{"formula": "Pb4SSe2Te", "sg": "Cm", "xc": "GFN1-xTB (tight binding)", "bulk modulus [GPa]": 81}
{"formula": "SrGaB2S2O4", "sg": "P-1", "xc": "SevenNet-0 (machine-learned potential)", "remark": "doubtful: it relaxed to a cell whose proportions differ from the given one's by over 8%", "bulk modulus [GPa]": 67}
{"formula": "Ir3Mg2Zn3", "sg": "Amm2", "xc": "PET-MAD-S 1.6 (machine-learned potential)", "bulk modulus [GPa]": 147}
{"formula": "CsZnAs", "sg": "P-6m2", "xc": "PET-OMat-S+D3(BJ) (machine-learned potential)", "bulk modulus [GPa]": 32}
{"formula": "Cs2I2K2O", "sg": "I4/mmm", "xc": "SevenNet-l3i5 (machine-learned potential)", "bulk modulus [GPa]": 11}
{"formula": "Lu6N3OS2", "sg": "C2/m", "xc": "SevenNet-l3i5 (machine-learned potential)", "bulk modulus [GPa]": 141}
{"formula": "stannite Cu2HgSiTe4", "sg": "I-42m", "xc": "GGA-PBEsol", "bulk modulus [GPa]": 56}
{"formula": "rock-salt GaN", "sg": "Fm-3m", "measured": "bulk modulus 208 GPa (rock salt, high-pressure phase, bulk sample, high-pressure X-ray diffraction)", "xc": "GGA-PBEsol", "bulk modulus [GPa]": 231}
{"formula": "ordered Hf0.5Ti0.5N", "sg": "Pmma", "xc": "PET-OMAD-S (machine-learned potential)", "bulk modulus [GPa]": 250}
{"formula": "N3NbTaTi", "sg": "Amm2", "xc": "GGA-PBEsol", "bulk modulus [GPa]": 318}
{"formula": "AgCu3Nb6", "sg": "Amm2", "xc": "PET-OMat-S (machine-learned potential)", "bulk modulus [GPa]": 155}
{"formula": "LiNaRb2S2", "sg": "P-4m2", "xc": "PET-OMat-S (machine-learned potential)", "bulk modulus [GPa]": 23}
{"formula": "Ba2Bi2O2S2Te", "sg": "C2/m", "xc": "HSE12s", "bulk modulus [GPa]": 29}
{"formula": "In3Al2AsSb4", "sg": "R3m", "xc": "SevenNet-l3i5 (machine-learned potential)", "bulk modulus [GPa]": 43}
{"formula": "AsBaHgNa", "sg": "F-43m", "xc": "GGA-PBEsol", "bulk modulus [GPa]": 34}
{"formula": "NbO12Rb4Ta3", "sg": "Im-3m", "xc": "GGA-PBEsol", "bulk modulus [GPa]": 197}
{"formula": "As2In5P2Sb", "sg": "Imm2", "xc": "GGA-PBEsol", "bulk modulus [GPa]": 56}
{"formula": "GaIrMg", "sg": "I4mm", "xc": "HSE06", "bulk modulus [GPa]": 122}
{"formula": "Ba2HfO6Ta", "sg": "Fm-3m", "xc": "PET-OMAD-S (machine-learned potential)", "bulk modulus [GPa]": 180}
{"formula": "BiFTe", "sg": "R-3m", "xc": "GGA-PBEsol", "bulk modulus [GPa]": 58}
{"formula": "GdOH", "sg": "P4/nmm", "xc": "GGA-PBEsol", "bulk modulus [GPa]": 141}
{"formula": "Ag3BiTe4", "sg": "I4/mmm", "xc": "GGA-PBEsol", "bulk modulus [GPa]": 65}
{"formula": "C4Hf2Lu3Sc", "sg": "C2", "xc": "GGA-PBEsol", "bulk modulus [GPa]": 131}
{"formula": "KN2P", "sg": "Fd-3m", "xc": "GGA-PBEsol", "bulk modulus [GPa]": 176}